Formula  Space group  System  Method  Remark  Result
tetragonal Au2Cu2InSn  I4mm  -  PET-MAD-S 1.6 (machine-learned potential)  -  volume 17.9 Å³ per atom
trigonal CoAl2  P-3m1  -  PBEsol  -  lattice constant a 2.761 Å; lattice constant c 6.081 Å; density 4.671 g/cm³; mean distance to the nearest neighbour 2.434 Å; shortest distance between two atoms 2.434 Å
monoclinic NbWS4  Pm  2D slab, 1 layer  LDA  -  density of states within about 0.2 eV of the Fermi level 0.490 states/eV per atom
hexagonal ReRu3  P63/mmc  (0001) surface plane, 6.5 Å film  PBE  -  mean distance to the nearest neighbour 2.596 Å; distance between the film's outermost nuclei 4.167 Å; shortest distance between two atoms 2.583 Å
trigonal TaWS3Te  P3m1  -  optB88-vdW  doubtful  density of states within about 0.4 eV of the Fermi level 0.377 states/eV per atom
orthorhombic Pd2GeSi  Pmc21  (010) surface plane, 12.3 Å film  PBEsol  -  surface energy 1.78 J/m²
B2 RuAl  Pm-3m  -  PBEsol  -  density of states within about 0.4 eV of the Fermi level 0.734 states/eV per atom; Drude plasma energy (mean over directions) 7.861 eV; resistivity times mean free path, ρλ (mean over directions) 5.532 10⁻¹⁶ Ω m²
WMoO4  P-6m2  neutral Mo interstitial, 24-atom cell  PBE+D3(BJ)  doubtful: the moment doesn't fit the electron count, so bands are partly filled on this k-mesh  net spin moment of the cell 0.997 μB; largest spin moment on one atom 1.071 μB
trigonal SnSiGe2  P3m1  In(Si) defect (site 3 of 3), 1 in 9  optB86b-vdW  doubtful  net spin moment of the cell 0.001 μB; largest spin moment on one atom 0.000 μB
In2AlN3  P3m1  Si substituting for Al, 1 in 4  PBEsol  -  substitution energy 1.30 eV
hexagonal YMn6SnSi3Ge2  P-6m2  -  MACE-MPA-0 (machine-learned potential)  -  transverse speed of sound in a polycrystal 3.414 km/s; elastic Debye temperature 460.2 K
triclinic NaLi7B4O10  P1  -  PBE  -  volume 9.8 Å³ per atom
wurtzite AlP  P63mc  neutral H interstitial, 36-atom cell, P-rich  r²SCAN  doubtful: it includes the strain energy of another functional's geometry  formation energy 2.46 eV
low cristobalite (silicon(IV) oxide)  -  B(Si) defect, 1 in 8  PBEsol  -  lattice constant a 4.956 Å; lattice constant c 6.826 Å; mean distance from the doped site to its 4 nearest neighbours 1.455 Å; change in volume per atom -6.310 %
monoclinic AlBP2  C2/m  (100) surface plane, 5.9 Å film  r²SCAN  -  surface energy 0.72 J/m²
SnSi4C3Ge2  R3m  (11-20) surface, 3.5 Å film  r²SCAN  -  electron affinity 4.07 eV